Q: What does HISS give for a threefold-coordinated Si atom bonded to two Ge and one O close to the interface between a HfO2/SiO2 bilayer and Si0.75Ge0.25(001) epitaxially strained to Si (0.4 Å into the Si0.75Ge0.25 from interface 4, the lower (001) face of Si0.75Ge0.25 against SiO2, total charge -1, reaction: Si-H → H in one of that atom's back bonds) (remark: one path at one site in one model; the same calculation in HSE06 missed its lab check)?
A: The energy of the transition state relative to the neutral passivated site alone and an electron at the conduction edge of Si0.75Ge0.25 is 2.56 eV.